Simulation summary

- (11-20)-oriented CsYbS2 surface in R-3m, 4.0 Å film: HSE12s (remark: doubtful: it includes the strain energy of another functional's geometry) γ_surf 0.34 J m⁻²